Simulation summary

- BuPO3H2 adsorbed on bare Mo(110), molecular adsorbate, areal density 0.65 nm⁻²: vdW-DF2 (remark: the same calculation in r2SCAN+rVV10 missed its lab check) energy of adsorption, negative when adsorption is favorable -1.30 eV
- C adatom on Al/Ni-terminated NiAl(110): rev-vdW-DF2 (remark: this method missed its lab check) reaction energy of formation from gaseous CH₄ and gaseous H₂ 2.02 eV
- amorphous SiO₂ surface with an OH density of 4.1 nm⁻², reaction O-H* + MoO2Cl2 → O-MoO2Cl* + HCl at a full inhibitor layer of pyridine (bound by pyridine → pyridine*; 2.1 per nm²), less one molecule per cell,, A = 1.45 nm², P = 10 Pa: transition-state theory on HSE06-D3(BJ)//r2SCAN+rVV10 (remark: not checked against measurements; one patch of a glass that a learned potential made; the slab has a lower form; with estimated vibrations) Arrhenius Ea of the reaction from the adsorbed state at 400 °C 0.89 eV, log10 of the rate constant from the adsorbed state in s⁻¹ at 400 °C 6.6, log10(k_rev/s⁻¹) at 400 °C 11.6, log10 of the reaction probability per surface collision at 400 °C -3.2
- MFM capacitor at 0 V (ferroelectric: tetragonal P4mm PbTiO₃ (001), both electrodes: Pt (001)), 17 cation planes thick, ending in PbO, fcc Pt strained to fit the film, abrupt single-domain model, with Sr in place of all the outermost cations at its top interface, at the bottom electrode: TASK on r2SCAN+rVV10 geometries (remark: the same calculation in r2SCAN+rVV10 missed its lab check; carriers spilled into the film in r2SCAN+rVV10, so barriers and fields reflect a pinned band edge, not the interface; includes any change in the interface's bonding) change in the interfacial barrier EC − EF on ferroelectric switching (P away from minus toward the electrode) 0.32 eV
- O vacancy near the interface of amorphous Al₂O₃ on the (001) surface of bixbyite In₂O₃, 2.4 Å into the bixbyite In2O3 from interface 1, total charge +1, reaction: H in the O vacancy → the vacancy + H on a nearby anion: HISS (remark: one path at one site in one model; not checked against measurements) ETS − EIS 2.00 eV
- gaseous dicobalt hexacarbonyl tert-butylacetylene (CCTBA), C atom (bonded to 2 C and 2 Co), isolated, in vacuum: r2SCAN+rVV10 shortest C–C bond length 1.34 Å, d_max(C–C) 1.50 Å, shortest C-Co bond distance 1.96 Å, maximum bond distance r_max(C–Co) 1.97 Å
- O-site N dopant in a-InGaZnO₄ (3 K/ps quench), where the removed O had bonds to Ga (1.85 Å), Zn (1.96 Å) and In (2.16 and 2.38 Å): HSE (remark: a learned potential made the glass; not checked against measurements, and a related check on crystals missed; the RPA puts such levels lower in energy; one site in one model) (-/+) CTL below the CBM 1.28 eV
- HfCp(NMe2)3 adsorbed on hydroxylated rutile SnO2(110), with 4.7 terminal OH and 4.7 bridging OH per nm², coverage 0.78 per nm², reacted: HfC11H24N3 (with H from the surface, on O): r2SCAN+rVV10 (remark: not checked against measurements; depends on the slab's thickness; other products may be lower) reaction energy for chemisorption from the gas, with reaction at the surface (negative = exothermic) -1.73 eV